Computed values

Compound, Case, Theory, Remark, Result
gaseous HfEt⁻, anion of: ethylhafnium, ωB97M-V//ωB97X-D3(BJ), more diffuse functions might bind the anion more; the ion is at best metastable, multiplicity of the most stable spin state 3
monoclinic HfO2, "Hg_Hf, total magnetic moment 1 μB for q = -1 and 0 μB for q = -2", DD-r2SCAN, such values missed their lab check, "relaxation energy in charge state -1, from the equilibrium geometry of charge state -2 0.84 eV; dimensionless Huang–Rhys coupling constant S for the defect relaxing in charge state -1 from its charge -2 geometry 26; accepting-mode phonon energy ħΩ for charge state -1, along the -1/-2 configuration coordinate 25 meV; relaxation energy in charge state -2, from the equilibrium geometry of charge state -1 0.98 eV; dimensionless Huang–Rhys coupling constant S for the defect relaxing in charge state -2 from its charge -1 geometry 31; accepting-mode phonon energy ħΩ for charge state -2, along the -1/-2 configuration coordinate 25 meV"